First-principles data

compound	space group	method	atomic volume [Å³/atom]
Mg2Zn3S3Se2	Cm	MACE-MPA-0 (machine-learned potential)	23
CuMg2AlS4	I-4	AM05	20